DFT results

Crystal, Case, Functional, Remark, Lower limit of log10 of the uptake-rate ratio Ru(0001)/SiO2 at 250 °C, Lower limit of log10 of the uptake-rate ratio Ru(0001)/SiO2 at 350 °C, "log10(uptake rate on Ru(0001) / uptake rate on SiO2) at 250 °C, upper limit", "log10(uptake rate on Ru(0001) / uptake rate on SiO2) at 350 °C, upper limit"
"bare ruthenium(0001) versus amorphous SiO2, OH coverage 4.1 nm⁻²", "initial uptake of tricarbonyl(trimethylenemethane)ruthenium after the inhibitor benzaldehyde (100 Pa; a layer with a one-molecule gap in each cell wherever it stays), precursor at 10 Pa", transition-state theory on rev-vdW-DF2//r2SCAN+rVV10 (no better than guessing on published processes), "this method missed its lab check on sticking probabilities; first steps on ideal surfaces, not a film's selectivity; one patch of a glass that a learned potential made; the limits are for a further step that takes 1 s or no time; the reference surface relaxed to a lower form; the slab has a lower form; this approach missed its lab check on selectivity; uptake on Ru(0001) may be too high", 3.5, 3.0, 5.8, 7.0